| compound | space group | system | functional | remark | result |
|---|---|---|---|---|---|
| Ga-doped Si₃Ge (P-4m2, 1.5×10²¹ cm⁻³, 4.17% of Si sites substituted) | - | ordered alloy, periodic array of neutral dopants, site beside 2 Si and 2 Ge, at the undoped r2SCAN lattice, site symmetry mm2 | r2SCAN | not checked against measurements; another form is close in energy, and other methods may prefer it | change in the Fermi level's distance below the VBM on including SOC (rigid bands of the undoped host holding as many holes) 0.037 eV |
| clean TiN(100) | - | CF3COOH adsorbed, lateral cell area: 1.16 nm² | r²SCAN+rVV10 | not checked against measurements | ΔE_ads for the molecularly adsorbed state (negative = stable) -1.70 eV |
| the reactant complex of the gas-phase oxidative addition Ni(CO)3 + HI → NiHI(CO)3 | - | singlet | r²SCAN-D4//ωB97X-D3(BJ) (ωB97X-V for some structures) | not checked against measurements | ΔH(298 K) relative to separated reactants -38.8 kJ mol⁻¹ |
| gas-phase ion-pair formation e⁻ + MgCl(SMe) → Mg(SMe)⁺ + Cl⁻ + e⁻ | - | - | B2GP-PLYP-D3(BJ)//ωB97X-D3(BJ) | not checked against measurements | thermochemical threshold at 0 K 8.22 eV |
| Sn-doped rutile TiO₂ (1 Sn replacing Ti in 8 formula units) | - | (001)-oriented film under +2% biaxial strain, space group P1, axes of the ideal rutile cell with a ≤ b | PBEsol on r²SCAN+rVV10 geometries | this method missed its lab check | optical relative permittivity parallel to a 6.41; high-frequency dielectric constant along b 6.43; c-axis electronic dielectric constant 7.94 |
| alpha-alumina | - | cobalt incorporated on the aluminum sublattice | DD-RSH-CAM | a further charge may be stable; this method missed its lab check | minimum stable charge state -2 e |
| HfSi (hafnium monosilicide) | Pnma, orthorhombic | 0.2 atomic percent excess silicon | RPBE + transition-state theory with r²SCAN vibrations | the same calculation in r2SCAN missed its lab check on diffusion in compounds; a lower path may exist | Arrhenius activation energy of the b-axis net-transport diffusion coefficient (not the tracer one) of Si at 300 °C 3.06 eV; log10 of the mass-transport (non-tracer) diffusion coefficient of Si along the b axis in cm²/s at 100 °C -47.3; log10 of the mass-transport (non-tracer) diffusion coefficient of Si along the b axis in cm²/s at 300 °C -32.9; log10 of the mass-transport (non-tracer) diffusion coefficient of Si along the b axis in cm²/s at 400 °C -28.9 |
| pair of neutral Sr and Mo atoms in vacuum | - | b = 0 trajectory on the lowest electronic state found, as a function of relative translational energy | scalar-relativistic MP2 | not checked against measurements | r_min(E = 10 eV) 1.668 Å; r_min(E = 30 eV) 1.432 Å; r_min(E = 100 eV) 1.154 Å; r_min(E = 300 eV) 0.908 Å; r_min(E = 1000 eV) 0.651 Å; r_min(E = 3000 eV) 0.4658 Å |
| free-standing monolayer h-BN with a four-atom hole (one N and its three neighbours) whose 6 rim atoms are O-substituted, plus one adsorbed V atom | - | - | r²SCAN+rVV10 | this method missed its lab check | depth of the deepest binding site below the free-atom energy (positive if bound) 0.80 eV; saddle-point energy for passing through, measured from the free-atom limit -0.64 eV; energy relative to bulk V at its deepest site 4.12 eV; saddle-point energy for V permeation through the sheet, relative to bulk V 4.27 eV; energy at the most stable site relative to an adatom on the pristine sheet -0.13 eV; energy relative to an adatom on the pristine sheet at the transition state for passing through 0.02 eV |
| MoBr₄* + Zn* → MoBr₃* + ZnBr* on Mo(110) (14.3 Zn/nm² precoverage) | - | simulation cell of 1.12 nm² in the surface plane | harmonic transition-state theory on rev-vdW-DF2 | this method missed its lab check on clean surfaces' barriers; the barrier may be too low, as DFT didn't follow the whole path; DFT didn't follow the whole path; may be too fast, as any rise to the separated fragments isn't counted | 200 °C forward rate constant per site at unit coverages, log10(k/s⁻¹) 11.3; 300 °C forward rate constant per site at unit coverages, log10(k/s⁻¹) 11.6; 400 °C forward rate constant per site at unit coverages, log10(k/s⁻¹) 11.8 |
| gas-phase dissociative electron attachment e⁻ + WO2H(OiPr) → WO2(OiPr) + H⁻ | - | - | B2GP-PLYP-D3(BJ)//ωB97X-D3(BJ) | not checked against measurements | thermochemical threshold at 0 K 2.94 eV |
| HF₂⁻-mediated In–As bond scission in the InAs model cluster In(OH)₂(H₂O)-AsH₂ in water | - | 3 additional explicit H₂O, etchant at 1 mol L⁻¹, path starting with binding of the new group at the metal center | r²SCAN-D4/SMD//B3LYP-D4 | this method missed its lab check; includes the metal's uptake of water; the metal may hold too few waters | ΔG of INT3 vs. separated reactants (bond intact, new ligand other than H2O on the metal, 25 °C) 6.9 kJ mol⁻¹; relative Gibbs energy of TS4 (In-As bond breaking, 25 °C, separated reactants set to zero) 22.0 kJ mol⁻¹; product-complex free energy at 25 °C, referenced to the free reactants 8.8 kJ mol⁻¹ |
| amorphous multicomponent oxide with In, Ga and Zn cations in a mole ratio of 1:2:1 | - | O atom (bonded to 2 Ga and 1 Zn; 3.01 Å from the defect) at interstitial H (charge -1; as a hydroxyl; nearest metals Ga at 2.5 Å, Ga at 2.6 Å, Ga at 2.6 Å, Ga at 2.6 Å and In at 2.6 Å) | HSE06 on r²SCAN geometries | such values missed their lab check; a learned potential made the glass; metals trap two of the electrons, and in HSE06 such forms are almost never as stable as charge +1 | C_Q(¹⁷O) 4.68 MHz |
| [Zr(OH)₂(H₂O)₆]²⁺(aq) + NH₃(aq) ⇌ [Zr(NH₃)(OH)₂(H₂O)₅]²⁺(aq) + H₂O | - | - | DLPNO-CCSD(T)/CBS//B3LYP-D4 plus ωB97M-V/SMD solvation with no outer waters | not checked against measurements, and ωB97M-V/SMD's mean absolute error on binding constants is 8.1 log units | log K_eq at 25 °C 2.9 |
| SiCl₂I₂(ads) on the mixed Mo–Si termination of tetragonal MoSi₂(110) | - | - | detailed balance with unit sticking on RPBE//rev-vdW-DF2 | the same calculation in rev-vdW-DF2 missed its lab check on binding energies | lg(k_des/s⁻¹) at T = 200 °C 5.8; lg(k_des/s⁻¹) at T = 300 °C 7.7; lg(k_des/s⁻¹) at T = 400 °C 9.1 |
| C (carbon) | Fd3̄m, cubic | substitutional oxygen next to a vacancy, charge +2, atom: O with 3 C at 1.55 to 1.56 Å, part of the defect | PBEsol ΔSCF on r²SCAN geometries | such values missed their lab check | O 1s BE shift referenced to the O_i defect with charge 0 3.79 eV |
| pre-reactive complex for the oxidative addition reaction RhCl(CO) + Si₂H₆ → Rh(SiH₃)₂Cl(CO) in the gas phase | - | S = 1 | PBE0-D3(BJ)//ωB97X-D3(BJ) | not checked against measurements | ΔH(298 K) relative to separated reactants -69.1 kJ mol⁻¹ |
| B2 BePd | - | - | TASK | not checked against measurements; the lattice has imaginary phonons at 295 K in one or more functionals | ballistic-limit conductance per cross-sectional area, current crossing the (001) plane 0.955 ×10¹⁵ S/m²; ballistic-limit conductance per cross-sectional area, current crossing the (110) plane 0.966 ×10¹⁵ S/m²; ballistic-limit conductance per cross-sectional area, current crossing the (111) plane 1.01 ×10¹⁵ S/m²; orientation-averaged ballistic conductance per unit area 0.981 ×10¹⁵ S/m² |
| clean (0001) surface of ruthenium | - | RuO4 adsorbed on a full inhibitor layer of HCOOH (bound by HCOOH → CHO2* + ½ H2; 7.6 per nm²), less one molecule per cell,, 1.57 nm² periodic slab, gas held at 10 Pa | transition-state theory on r²SCAN+rVV10 | not checked against measurements; the inhibitors move aside, over an unknown barrier; with estimated vibrations | lg θ_eq for molecular adsorption at 250 °C, with no reactions considered 0.0 |
| ZrO₂ (zirconia) | Pca2₁, orthorhombic | sulfur incorporated on the oxygen sublattice, Wyckoff 4a site with 3 Zr + 1 O neighbours, mean distance 2.23 Å, chemical potentials set to the elemental phases | r²SCAN with HSE06 band edges | not checked against measurements | formation energy with the Fermi level at midgap 4.97 eV; preferred defect charge q with the electron chemical potential at mid-gap 0.00 e |
| Ti₂N (dititanium nitride) | P4₂/mnm, tetragonal | silver incorporated on the nitrogen sublattice, chemical potentials bounded by the elemental phases or spontaneous vacancy formation, competing compounds not considered | PBEsol on r²SCAN geometries | not checked against measurements | solution energy of Ag under Ti-rich conditions, relative to bulk Ag 4.79 eV; solution energy of Ag under N-rich conditions, relative to bulk Ag 9.21 eV |
| clean monoclinic HfO₂(001) slab | - | surface O atom (bonded to 2 Hf; level with the adsorbate-free surface's top heavy atom) beside intact adsorbed pyridine, adsorption density 0.95 nm⁻² | PBEsol ΔSCF on r²SCAN+rVV10 geometries | its lab check passed, but had no case like this; the surface is metastable, as it has a lower form; a bond of the surface opens | oxygen 1s ionisation energy referred to the adsorbate-free surface's vacuum level after calibration against a single measured line 535.10 eV; ΔBE(O 1s) vs. the substrate peak -1.08 eV |
| dhcp lanthanum | - | r²SCAN geometry | r²SCAN + Boltzmann transport with a constant mean free path | this method missed its lab check; the structure isn't fully relaxed; the lattice has imaginary phonons at 295 K in one or more functionals | low-field Hall coefficient R_0 for H ∥ a at T = 295 K -2.79 ×10⁻¹⁰ m³/C; ordinary part of the weak-field Hall coefficient at 295 K for H//c (R_H < 0 if electron-like) -3.62 ×10⁻¹⁰ m³/C; directional mean of the ordinary Hall coefficient for ω_cτ ≪ 1 at 295 K (R_H < 0 for electrons) -3.07 ×10⁻¹⁰ m³/C |
| am-In₂O₃ | - | In atom (bonded to 5 O; to 6 O without the defect; 2.59 Å from the defect) at an O vacancy (charge +2; the missing O was bonded to 4 In; nearest metals In at 1.9 Å, In at 2.3 Å, In at 2.6 Å, In at 2.8 Å and In at 3.0 Å) | r2SCAN | not checked against measurements; a learned potential made the glass; without the cell's charged background, about 0.2 eV higher per unit of positive charge; with the core hole its sign may differ | initial-state In 1s core-level binding energy shift relative to the In average in the defect-free film 0.34 eV; initial-state In 1s core-level shift (CLS) from the same atom's binding energy in the pristine structure -0.21 eV |